Calculated properties

GGA-PBEsol predicts that the LiBGeO4(100) surface in I-4, no. 82 (11.3 Å film) has a surface energy σ of 1.5 J m-2. GGA-PBEsol predicts that the (100) surface of lithium iron phosphide LiFeP in P4/nmm, no. 129 (7.4 Å film) (remark: doubtful) has a work function of 4.3 eV. WC gives the (11-20) surface of Y2CoAgSb2 in R3m (4.6 Å film) (remark: doubtful: it includes the strain energy of another functional's geometry) a surface energy σ of 1.2 J m-2. PET-OMat-S (machine-learned potential) gives Hf_{Sc} in Sc2Ge2Te5 in P-3m1, no. 164 (1 in 8) (remark: doubtful: it includes the strain energy of another functional's geometry) a substitutional energy of 1.3 eV. r2SCAN meta-GGA predicts that As_{N} (site 1 of 3) in ordered Ta0.4Nb0.6N in C2, no. 5 (20% As) has a lattice parameter along the a axis of 10.92 Å, a b of 5.349 Å, a c of 4.303 Å, a ⟨d⟩ from the doped site to its 6 NNs of 2.436 Å and a change in average atomic volume of 13.11 %. HSE06 hybrid DFT gives HfSnGeSiO8 in Imm2, no. 44 (remark: doubtful: it includes the strain energy of another functional's geometry) an enthalpy of mixing ΔH_mix from the Imm2 end members Sn2GeSiO8 and Hf2GeSiO8 of 5.554 meV per atom. HSE06 hybrid DFT gives the Ge2Sc2SeTe4(010) surface in Cm, no. 8 (11.5 Å film) a calculated bandgap of 1.8 eV. TPSS predicts that ordered InSe0.75S0.25 in Cm, no. 8 (remark: doubtful: it includes the strain energy of another functional's geometry) has an E_form of -0.5 eV atom⁻¹. When Ga0.8Al0.2As (alloy, F-43m) is measured, the band gap is 1.7 eV (film, host layers of quantum well solar cell). GGA-PBEsol predicts that the ordered Ga0.8Al0.2As(11-20) surface in Cm, no. 8 (6.0 Å film) has a calculated bandgap of 0.2 eV. r2SCAN meta-GGA gives V_{W}^{0} (next to 4 Co and 4 W) in intermetallic TaCoW2 in F-43m, no. 216 (32-atom cell, from the pure elements) (remark: not the ground state) an E_form of 3.5 eV. HSE06@PBE gives a neutral S interstitial in Mo2SSe3 in P3m1 (24-atom cell) a calculated largest spacing between adjacent energy levels near the Fermi level of 0.954 eV and a calculated highest occupied to lowest unoccupied eigenvalue gap of 0.954 eV. GGA-PBEsol predicts that the AgAlSSe(010) surface in Cc, no. 9 (8.2 Å film) has an electron affinity χ of 4.0 eV. GGA-PBEsol predicts that the intermetallic NbW4(010) surface in Fmmm, no. 69 (9.0 Å film) has a DOS within ~0.2 eV of E_F of 0.701 states/eV per atom. GGA-PBEsol predicts that Ba2ReGeO6 in P-3m1, no. 164 has a DOS within ~0.4 eV of E_F of 0.206 states/eV per atom, a spin polarisation in the vicinity of the Fermi level of 44.10 % and a largest on-site spin moment of 1.877 μB. r2SCAN meta-GGA gives the (10-11) surface of AlCu in R-3m (9.6 Å film) (remark: doubtful) a DOS within ~0.2 eV of E_F of 0.284 states/eV per atom. GGA-PBEsol gives the Ge2SiC(11-20) surface in R3m, no. 160 (3.5 Å film) a calculated bandgap of 0.7 eV. GGA-PBEsol predicts that the (001) surface of manganese iron oxide MnFeO2 in I4_1/amd, no. 141 (4.5 Å film) has a calculated bandgap of 0.0 eV. GGA-PBE predicts that a two-dimensional (2D) nanosheet of ZrSnSSe3 in Cm, no. 8 (2 layers) has a calculated minimum direct band gap of 0.864 eV. GGA-PBE predicts that the WC-type niobium nitride(11-20) surface (5.9 Å film) (remark: doubtful: it includes the strain energy of another functional's geometry) has a surface energy σ of 2.8 J m-2. As measured, TiC (Fm-3m) has a mean surface energy of 1.19 J/m² (polycrystal). GGA-PBE predicts that the rock-salt titanium carbide(001) surface in Fm-3m, no. 225 (12.9 Å film) has a surface energy σ of 1.6 J m-2. GGA-PBEsol gives Cs2Ag2I3Cl3 in Fmm2, no. 42 (remark: doubtful: the gap is so narrow that the bands may be inverted) a conduction-band effective mass of 0.23 m_0. In experiments on bulk MgSiN2 (Pna21), the band gap is 5.6 eV (X-ray emission and absorption). PBE0@PBE gives the (010) surface of orthorhombic MgSiN2 in Pna21 (6.5 Å film) a calculated bandgap of 4.7 eV. PBE0@PBE gives the CaGaGeH(11-20) surface in P3m1, no. 156 (6.2 Å film) an electron affinity χ of 3.2 eV. SevenNet-0 (machine-learned potential) gives V_{Si}^{0} (site 1 of 2) in ordered Ge0.25Si0.75O2 in P2/m, no. 10 (48-atom cell, from the pure elements) an E_form of 14.9 eV.